First-principles data

| Compound | Symmetry | System | Method | Remark | Result |
|---|---|---|---|---|---|
| c-silicon | - | substitutional bismuth impurity, +1 charge state, excluding phonon scattering by free carriers | r²SCAN + T-matrix and Boltzmann transport | this method missed its lab check on dopants that give free carriers; rough, as it's largely extrapolated to long waves | κ_lat(300 K) at a defect concentration of 1×10²¹ cm⁻³ 16.1 W m-1 K-1 |
| cubic indium(III) oxide | - | lithium interstitial, defects of charge +1 at 1 × 10²⁰ cm⁻³, no scattering by free electrons or holes | PBEsol (partly with r²SCAN force constants) + T-matrix and Boltzmann transport | the same calculation in r2SCAN missed its lab check on dopants that give free carriers; the defect's scattering is probably a little low | lattice thermal conductivity κ_L at 300 K for a boundary mean free path of 20 nm 3.41 W m-1 K-1; lattice thermal conductivity κ_L at 300 K for a boundary mean free path of 100 nm 5.67 W m-1 K-1; lattice thermal conductivity κ_L at 300 K for a boundary mean free path of 1000 nm 9.58 W m-1 K-1 |
| 4H-SiC | P63mc | Mo on Si's site, 4H polytype, quasi-cubic (k) Si site, charge +2, no free-carrier scattering, 1e20 defects/cm³, averaged over directions | HSE06 (partly with r²SCAN force constants) + T-matrix and Boltzmann transport | the same calculation in r2SCAN missed its lab check on dopants that give free carriers; the defect's scattering is probably a little low; from a small supercell, whose images affect the defect strongly | lattice thermal conductivity κ_L at 300 K for a boundary mean free path of 20 nm 24.6 W m-1 K-1; lattice thermal conductivity κ_L at 300 K for a boundary mean free path of 100 nm 49.6 W m-1 K-1; lattice thermal conductivity κ_L at 300 K for a boundary mean free path of 1000 nm 82.4 W m-1 K-1 |
| indium gallium zinc oxide | R3m | silicon substituting for gallium, ordered approximant, 1e20 defects/cc, each with charge +1, excl. free-carrier scattering, directional avg. | PBEsol (partly with r²SCAN force constants) + T-matrix and Boltzmann transport | the same calculation in r2SCAN missed its lab check on dopants that give free carriers; the defect's scattering is probably a little low; the real, disordered material conducts heat much less well | lattice thermal conductivity κ_L at 300 K for a boundary mean free path of 20 nm 5.13 W m-1 K-1; lattice thermal conductivity κ_L at 300 K for a boundary mean free path of 100 nm 9.17 W m-1 K-1; lattice thermal conductivity κ_L at 300 K for a boundary mean free path of 1000 nm 15.7 W m-1 K-1 |